Simulation summary

| compound | space group | functional | result |
|---|---|---|---|
| LaPdF6 | P-1 | r²SCAN shifted to the HSE06 gap | lowest photon energy with direct absorption coefficient α_dir ≥ 1 μm⁻¹ 3.45 eV; calculated optical absorption onset relative to E_g 0.11 eV; lowest photon energy with direct absorption coefficient α_dir ≥ 10 μm⁻¹ 3.48 eV; linear absorption coefficient (direct transitions, 589 nm) 0.00 per μm; limiting efficiency of a 0.5-micrometre-thick solar cell based on the direct absorption spectrum 1.0 % |
| Ta2NbGa | P4/mmm | r2SCAN meta-GGA | reflectance at 450 nm 58 %; reflectance at 550 nm 57 %; reflectance at 633 nm 56 %; reflectance at 650 nm 57 % |
| Tl2TbHoS4 | P2/m | r²SCAN+rVV10 | shortest Ho–S bond length 2.73 Å; shortest Tb–S bond length 2.75 Å; shortest Tl–S bond length 3.20 Å |
| Fr2CaI2Cl2 | I4/mmm | r²SCAN+rVV10 | mean atomic volume 41 Å³/atom |
| ScPtGe | P6_3mc | r2SCAN meta-GGA | shortest Pt–Ge bond length 2.53 Å; shortest Sc–Pt bond length 2.80 Å |
| La2NiGa12 | P4/nbm | r2SCAN meta-GGA | Ga 4s orbital occupancy per atom 1.0; occupied Ga 4s band centre relative to E_F -6.62 eV; Ga 4p orbital occupancy per atom 2.0; occupied Ga 4p band centre relative to E_F -3.65 eV |
| HfNbCr | Imma | r2SCAN meta-GGA | maximum sphere-projected spin moment 2.40 μ_B; ΔE (lowest non-altermagnetic order minus lowest altermagnetic order) -21 meV per magnetic atom |
| C6H8ClN3O5 | P-1 | r²SCAN + SOC | spin-splitting energy ΔE (VB) 0.00 meV; linear spin-splitting coefficient for holes 0.00 eV Å; conduction-band spin splitting 0.00 meV; spin-splitting coefficient α for conduction electrons 0.00 eV Å |
| KClF4 | I4/mcm | r²SCAN + SOC | spin-splitting energy ΔE (VB) 0.00 meV; linear spin-splitting coefficient for holes 0.00 eV Å; conduction-band spin splitting 0.00 meV; spin-splitting coefficient α for conduction electrons 0.00 eV Å |
| Tl2Cu2PuS4 | C2/m | HSE06 hybrid DFT | calculated band gap 1.0 eV |
| CrMnGa | I4mm | r2SCAN meta-GGA | Weiss constant θ -2820 K |
| C13H10Cl2N2O | P-1 | r²SCAN+rVV10 | conduction-band effective mass 11.00 m_e |